First-principles data

compound; symmetry; functional; result; lab value
lithium metathiogermanate (Li2GeS3); C2/m, monoclinic; r²SCAN; static ε_r 24; -
skutterudite Ir2Se3Sn3; -; r²SCAN; total magnetic moment per atom 0.0 μ_B/atom; -
Ba2S3; I41md; r²SCAN; total magnetic moment per atom 0.0 μ_B/atom; -
Ag3As2CsRb2; R-3m, rhombohedral; r2SCAN+rVV10 with independent particles and r2SCAN+rVV10's gap; "electronic contribution to the relative permittivity at the independent-particle level 7.85; difference in optical absorption threshold between polarizations 0.29 eV"; -
strontium disulfide (SrS2); C2/c, monoclinic; r²SCAN; "crystallographic density D_x 3.27 g/cm3; decomposition energy (negative if stable) 26 meV per atom"; -
Cl4CuGa; P-42c, tetragonal; r²SCAN; static ε_r 5; -
Nb6GeSb; Pm-3; r²SCAN; total magnetic moment per atom 0.0 μ_B/atom; -
CaMg3Ni2H8; C2/c; r2SCAN+rVV10; formation energy -0.4 eV atom⁻¹; -
BiLiTe2; Fdd2, orthorhombic; r2SCAN+D4; volume 30 Å³ per atom; -
inverse trirutile Cr2O6W; P42/mnm, tetragonal; r2SCAN+U; "site magnetic moment (max.) 2.40 Bohr magnetons; magnetization 0.00 T; magnetic energy difference ΔE = E_other − E_FM (lowest-energy other order) -10 meV per magnetic atom"; ordered moment = 2.14 μB (for Cr, 4.2 K)
PtSe4SiTl2; I4/mcm, tetragonal; HSE; calculated E_g^dir 1.33 eV; -
O6PaRa2Sc; Fm-3m, cubic; r2SCAN+rVV10; "crystallographic density D_x 8.58 g/cm3; cohesive energy of the solid 6.81 eV atom⁻¹"; -
AsAuNa2; Cmcm, orthorhombic; r2SCAN+rVV10; "lowest optical phonon frequency at Γ 50 cm-1; ω_max(Γ) with LO–TO splitting 252 cm-1"; -
PaP3; C2/m; r²SCAN; calculated band gap 0.0 eV; -
YSn; Cmcm; r²SCAN; formation energy -0.9 eV atom⁻¹; -
dolomite-type B2MgO6Sn; -; r2SCAN, averaged at 300 K; direction-averaged hole mass 3.42 m_0; -
CHf3N2; P-3m1, trigonal; r²SCAN; volume 12 Å³ per atom; -
CGaNbTi; P63mc, hexagonal; GGA-PBEsol; "ρ_max/ρ_min over crystal directions 1.17; ρ_ph(300 K) along the most conductive axis 19.27 μΩ-cm; line resistivity at 8 nm linewidth and 300 K (square cross-section) 33.2 μΩ-cm"; -
NaPSn; P63mc, hexagonal; r²SCAN; static ε_r 14; -
KBaP; P-62m; a learned potential, Reuss's bound at 300 K, on a structure that the potential relaxed and DFT didn't; Reuss-averaged bulk modulus B_R at 300 K (ML potential) 30.3 GPa; -
Li5Ti2(N3)N4; R-3m; r2SCAN+D4; volume 9 Å³ per atom; -
As2HgSr2; Pmmn, orthorhombic; r2SCAN+rVV10; calculated E_P at the smallest direct gap 0.00 eV; -
Ba4O12Ta2W; R-3m, rhombohedral; r²SCAN; total magnetic moment per atom 0.0 μ_B/atom; -
BaCl4K2; I4/mmm, tetragonal; r2SCAN+rVV10; total magnetic moment per atom 0.0 μ_B/atom; -